Calculated properties

compound	space group	theory	calculated Eg [eV]
ordered Sc0.75Al0.25N	R-3m	rVV10	0.27
MnFe2Si	Fm-3m	LDA	0.00